Simulation summary

1. cassiterite (tin(IV) oxide), tin vacancy (VSn), charge -3, spin 1/2, about C1 symmetry, nucleus: Sn with 6 O at 2.04 to 2.08 Å, 3.97 Å from the atom with the most spin: r2SCAN on HSE06 geometries (remark: the isotropic part lacks core polarization) isotropic ¹¹⁹Sn hyperfine coupling constant A_iso 32.1 MHz, anisotropic part (A∥ − a)/2 of the ¹¹⁹Sn hyperfine interaction -0.38 MHz
2. [Co(H2O)6]³⁺(aq) + C2H4NO2⁻(aq) ⇌ [Co(C2H4NO2)(H2O)4]²⁺(aq) + 2 H2O, ligand, in any protonation state: glycinate: ωB97M-V/SMD//B3LYP-D4 with 12 explicit outer waters (remark: this method missed its lab check; the method's mean absolute error on like measurements is 1.8 log units) log K for binding at 25 °C 18.6, standard reaction Gibbs energy at 25 °C -106.2 kJ/mol
3. amorphous In-Ga oxide (In:Ga = 1:2), Ga atom (bonded to 4 O; to 5 O without the defect; 2.82 Å from the defect) at interstitial H (charge -1; as H on metal; nearest metals Ga at 1.5 Å, Ga at 2.2 Å, Ga at 2.8 Å, Ga at 3.1 Å and Ga at 3.7 Å): r2SCAN meta-GGA (remark: not checked against measurements; a learned potential made the glass; usually not the lowest form at this charge; includes a lasting rearrangement of the glass; without the cell's charged background, about 0.2 eV higher per unit of positive charge; with the core hole its sign may differ) initial-state Ga 1s binding energy relative to the average for gallium in the defect-free film 0.22 eV, defect-induced initial-state shift in the Ga 1s binding energy of the same atom 0.03 eV
4. gas-phase dissociative ionization e⁻ + InMe2(OPh) → InMe2⁺ + OPh + 2 e⁻: B2GP-PLYP-D3(BJ)//ωB97X-D3(BJ) (remark: not checked against measurements; spin-contaminated) 0 K thermochemical limit for the reaction 8.89 eV
5. α-cristobalite SiO2 (101) with silanol number αOH = 4.9 nm⁻² (single silanols), surface O atom (bonded to Si, and to Mo of the adsorbate; 0.1 Å above the adsorbate-free surface's top heavy atom) beside the adsorbed product of the step O-H* + MoOCl4 → O-MoOCl3* + HCl, coverage 0.61 × 10¹⁴ cm⁻²: r2SCAN on r2SCAN+rVV10 geometries (remark: the product may have lower forms) Bader effective charge of oxygen in the ground state -1.25 e, final-state Bader charge of O, including the core-hole charge -0.79 e
6. Zn(C2H5) + H → Zn + C2H6 (all species adsorbed on Cu(111)): rev-vdW-DF2 length of the breaking Zn-C bond in the transition state 2.16 Å, C-H separation at the saddle point for the nascent bond 1.73 Å, magnitude of the imaginary frequency at the transition state in the rigid-slab approximation 1045 cm^-1, net Bader charge of the adsorbate at the transition state 0.21 e, ZPE correction to Ea,fwd -0.08 eV
7. bare TiN(100), reaction MoCl5 → MoCl4* + Cl* at a full inhibitor layer of hexanethiol (bound by HexSH → C6H13S* + ½ H2; 5.6 per nm²), 1.78 nm² cell: rev-vdW-DF2//r2SCAN+rVV10 (remark: not checked against measurements; its electronic state is in doubt; other bonds change too; the inhibitors move aside, over an unknown barrier) energy change of reaction from isolated reactants to adsorbed products 0.39 eV
8. aluminium (Al) [Fm-3m], free-standing 1.38 nm thick (111) film, thickness of 6 atomic planes: PBEsol on rescaled r2SCAN geometries (remark: not checked against measurements) excess energy with respect to bulk at 0 K 0.140 eV per atom, energy relative to bulk, normalised to the nominal surface area (T = 0 K) 0.97 J m-2
9. amorphous In-Ga-Zn-O (In:Ga:Zn = 5:1:3), O atom (bonded to 3 In and 1 Zn at 1.97 to 2.52 Å), sample 1, generated by quenching, no defect introduced: HSE06 on r2SCAN geometries (remark: such values missed their lab check; a learned potential made the glass) NQCC C_Q for ¹⁷O 4.14 MHz
10. antipolar orthorhombic (Pbca) Hf0.5Zr0.5O2 doped with 6.25 cat.% Gd, charge-compensated by oxygen vacancies on 1.56% of the O sites, epitaxially strained to the (001) plane of the polar phase at -2% biaxial strain, in its own lowest-energy orientation, single Hf15Zr15Gd2O63 SQS: r2SCAN+rVV10 O effective coordination number 3.4, mean bond distance of O to its bonded neighbours 2.142 Å
11. substitutional B at the Al site 4.2 Å below the Al/Ru-terminated RuAl(110) surface: rev-vdW-DF2 vertical position of B above the clean surface's outermost atoms -4.18 Å, displacement Δr of B from its nominal lattice site 0.03 Å, B–Ru nearest-neighbour distance 2.36 Å, net Bader charge of B -0.13 e, Δr_max (host atoms) 0.19 Å
12. gaseous FeI(CO)4, name: tetracarbonyliodoiron: binary-encounter-Bethe (BEB) theory on Hartree-Fock orbitals with an ωB97M-V threshold (remark: not checked against measurements; Hartree-Fock's electronic state may differ from DFT's) peak electron-impact total ionization cross section (TICS) 17.1 Å², energy of the electron-impact ionisation cross-section maximum 86 eV
13. underdense amorphous InGaZnO4 of density 5.24 g/cm³, In atom (bonded to 6 O; 3.91 Å from the defect) at an O vacancy (charge 0; the missing O was bonded to 1 In, 1 Ga and 2 Zn; nearest metals Ga at 1.5 Å, In at 1.9 Å, Zn at 2.4 Å, Zn at 2.5 Å and Zn at 3.6 Å): r2SCAN meta-GGA (remark: not checked against measurements; a learned potential made the glass; with the core hole its sign may differ) initial-state In 1s binding energy relative to the average for indium in the defect-free film 0.18 eV, defect-induced initial-state shift in the In 1s binding energy of the same atom 0.01 eV
14. TaF(g) + e⁻ → Ta⁻(g) + F(g): CCSD(T)//ωB97X-D3(BJ) (remark: not checked against measurements; includes a large, rough spin-orbit shift; spin-contaminated; an atom's spin-orbit lowering may be too small) 0 K thermochemical limit for the reaction 6.02 eV
15. (-121) twin boundary of monoclinic HfO2: r2SCAN meta-GGA (remark: not checked against measurements) grain boundary energy per unit area 1.591 J m-2, volume expansion per unit grain boundary area 0.54 Å
16. half-cell reaction [Ge(OH)5]⁻ + 2 H⁺ + 2 e⁻ ⇌ [Ge(OH)3]⁻ + 2 H2O (aqueous): DLPNO-CCSD(T)/CBS//B3LYP-D4 plus ωB97M-V/SMD solvation with no outer waters (remark: the same calculation in ωB97M-V/SMD missed its lab check; the method's mean absolute error on like measurements is 0.29 V) E°_red (vs. SHE) -0.07 V
17. In on B's site beside a vacancy of N in free-standing monolayer h-BN: rev-vdW-DF2 (remark: depends on the cell's size; a lower bound, as the guest's own compounds aren't counted; not checked against measurements) zero-charge defect formation energy, boron-rich growth conditions, solid In as reference phase 6.87 eV, zero-charge defect formation energy, nitrogen-rich growth conditions, solid In as reference phase 6.87 eV
18. carborundum (SiC) [P63mc], (10-11)-oriented surface, 4H polytype, 15.5 Å slab, relaxed in the 1×1 cell, cut between atomic planes 0.48 Å apart, with Si outermost on one side and C on the other, on the side cut with Si outermost, for the Si atom 1.05 Å below the outermost atom: r2SCAN meta-GGA (remark: may depend on the slab's thickness) atomic displacement along the outward surface normal from the bulk-truncated position 0.17 Å, displacement parallel to the surface from the ideal bulk site 0.07 Å, q_Bader 2.78 e, minimum Si-C distance 1.822 Å, magnetic moment on the atom 0.00 Bohr magnetons
19. β-gallium sesquioxide [C2/m], oxygen vacancy next to a nitrogen substitutional on oxygen (VO–NO), charge 0, spin 1/2, on the O site with 3 Ga at a mean 1.91 Å and the O site with 4 Ga at a mean 2.01 Å, about Cs symmetry, nucleus: O with 3 Ga at 1.83 to 1.94 Å, 4.3 Å from the atom with the most spin: DD-PBE0 on HSE06 geometries (remark: this charge is never the stable one) ¹⁷O isotropic hyperfine coupling constant -8.51 MHz, electron–nuclear dipolar coupling constant T for ¹⁷O (A∥ = A_iso + 2T) -0.47 MHz, ¹⁷O quadrupolar coupling constant CQ 5.25 MHz, atomic spin population (Voronoi partitioning) 0.004 electrons
20. iridium (Ir) [Fm-3m], N trapped at a vacancy, equilibrated vacancies, P_NH3 = P_H2 = 1 bar, provided no compound phase forms: RPBE on rescaled r2SCAN geometries (remark: not checked against measurements) log₁₀ ceq (dissolved N atoms per host atom, T = 100 °C) -56.7, log₁₀ ceq (dissolved N atoms per host atom, T = 400 °C) -30.5, log₁₀ ceq (dissolved N atoms per host atom, T = 800 °C) -18.1
21. OH on fluorinated cubic bixbyite Y2O3(111) with F_br at 3.1 nm⁻², molecular adsorption, coverage 0.52 nm⁻²: RPBE-D3//r2SCAN+rVV10 (remark: not checked against measurements; the gap nearly closes, so it's sensitive to the cell and method; a bond of the surface opens) adsorption energy, defined as E(adsorbate/surface) − E(surface) − E(free adsorbate) -1.89 eV
22. amorphous Si3N4 with 4.3 NH2 and 4.3 NH per 100 Å² of surface, SiH4 adsorbed, A = 1.16 nm² per cell: transition-state theory on HSE06-D3(BJ)//r2SCAN+rVV10 (remark: not checked against measurements; one patch of a glass that a learned potential made; the slab has a lower form) Arrhenius Ea for molecular desorption at 250 °C 0.37 eV, lg(k_des/s⁻¹), molecular desorption, T = 150 °C 10.3, lg(k_des/s⁻¹), molecular desorption, T = 250 °C 11.1, lg(k_des/s⁻¹), molecular desorption, T = 350 °C 11.7, lg(k_des/s⁻¹), molecular desorption, T = 450 °C 12.1
23. the reaction TiCl4(g) + Si2Cl6(g) + 5 H2(g) → TiSi2(s) + 10 HCl(g): rev-vdW-DF2 (remark: this method missed its lab check, putting depositions too far uphill) electronic contribution to the reaction energy 7.47 eV, ΔG_rxn (200 °C, each gas at 1 bar) 5.33 eV, ΔG_rxn (300 °C, each gas at 1 bar) 4.88 eV, ΔG_rxn (400 °C, each gas at 1 bar) 4.45 eV
24. reaction Mo(CH2CHCH2)Cp(CO)* → MoCp(CO)* + CH2CHCH2* on Mo(111): harmonic transition-state theory on rev-vdW-DF2 (remark: this method missed its lab check on barriers; further bonds break past the saddle) base-10 logarithm of the forward reaction rate constant in s⁻¹ at 200 °C 9.9, base-10 logarithm of the forward reaction rate constant in s⁻¹ at 300 °C 10.6, base-10 logarithm of the forward reaction rate constant in s⁻¹ at 400 °C 11.1, log10 kb (s⁻¹ per site, unit coverages) at 300 °C 7.5
25. fluorinated anatase TiO2(101), with 5.2 terminal F and 5.2 bridging F per nm², band of the Ti-F stretch of F bonded to Ti (one mode per cell), 1.2 nm² cell: DFT (PBEsol) (remark: not checked against measurements) IR intensity per cell with the field normal to the surface 390 km/mol
26. Si(100)-(2×1):F with one F on each dimer atom, etch step (*Si)2(*SiF)GeF + F2(g) → (*Si)2GeF2 + *SiF2 (F2 breaking the Ge-Si dimer bond; Ge in place of the reacting Si atom), surface area of 1.18 nm² per cell: r2SCAN+rVV10 ZPVE correction to ΔE_rxn (product relative to separated reactants) 0.07 eV
27. nickel monoaluminide (NiAl) [Pm-3m], step along [1-10] on the (110) surface, single-layer height, without reconstruction: r2SCAN+rVV10 on rescaled PBEsol geometries (remark: this method missed its lab check) step energy ratio β/β_[001] (per unit length) 1.17, isolated-step energy per unit length (extrapolated from terrace widths of 5.7 to 14.3 Å) 118.6 meV/Å
28. gas-phase reaction Ru(dmbd)(CO)2 + Si(NH2)(OSiH3)3 → RuH(NHSi(OSiH3)3)(dmbd)(CO)2, second reactant: a molecular model of an amino group on oxide; surface modeled: silicon oxynitride; dmbd: 2,3-dimethylbutadiene: PBE0-D3(BJ)//ωB97X-D3(BJ) (remark: not checked against measurements) ΔH‡(298 K) relative to separated reactants on the singlet surface 57.0 kJ/mol
29. amorphous In-Ga-Zn-O (In:Ga:Zn = 2:1:1), O atom (neighbours Zn at 2.05 Å (which has 4 O), In at 2.15 Å (6 O), In at 2.17 Å (6 O), In at 2.20 Å (3 O); 3.39 Å from the defect) at an O vacancy (charge 0; the missing O was bonded to 1 In and 2 Ga; nearest metals In at 1.5 Å, Ga at 1.7 Å, Ga at 2.8 Å, Zn at 3.2 Å and Zn at 3.3 Å): HSE06 on r2SCAN geometries (remark: such values missed their lab check; a learned potential made the glass) NQCC C_Q for ¹⁷O 2.83 MHz, quadrupolar asymmetry parameter ηQ 0.68
30. aqueous [La(SO4)(H2O)7]⁺, capped square antiprismatic, singlet, ligand bound by 2 sulfuryl O; ligand, in any protonation state: sulfate: ωB97M-V/SMD//B3LYP-D4 with no outer waters La partial atomic charge (IAO) 1.67 e, sum of IAO partial charges over the atoms of the SO4 ligand -1.55 e, average IAO charge per water ligand 0.13 e, most positive IAO partial charge among the hydrogen atoms 0.427 e
31. t-ZrO2 (space group P42/nmc) with 3.12% Si on cation sites and 3.12% uncompensated V_O per O site, fully relaxed, single Zr31SiO62 SQS: HSE06 on r2SCAN+rVV10 geometries (remark: the same calculation in r2SCAN+rVV10 missed its lab check) E − E_Pca2_1 -7.6 meV per formula unit
32. gas-phase dissociative ionization e⁻ + Mo(EtCp)(CO)2(NO) → Mo(CO)2(NO) + EtCp⁺ + 2 e⁻: B2GP-PLYP-D3(BJ)//ωB97X-D3(BJ) (remark: not checked against measurements; the double hybrid and the other functionals disagree; spin-contaminated; a ground state's spin is unsure) 0 K thermochemical limit for the reaction 13.89 eV